asymmetric 61.9° grain boundary (1 -5 5)/(-7 -1 1) (Σ17) in bcc Ta by PBEsol+SOC + Landauer transport (remark: the same calculation in r2SCAN missed its lab check; may depend on the cell's size; may not be converged) → specific resistance 0.725 fΩ m², mean reflection coefficient for electrons arriving from the (1 -5 5) grain 55.6 %, mean reflection coefficient for electrons arriving from the (-7 -1 1) grain 56.9 %, specific Landauer conductance (per unit area) 0.7758 ×10¹⁵ S/m²
Σ9 (221) twin boundary in B20 CoSi by LDA + Landauer transport (remark: the same calculation in r2SCAN missed its lab check on pure metals' clean boundaries; sensitive to the cell, as the crystal has few channels; its magnetic state is unsure) → specific resistance 25.8 fΩ m², average electron reflection coefficient 67.2 %, specific Landauer conductance (per unit area) 0.02609 ×10¹⁵ S/m²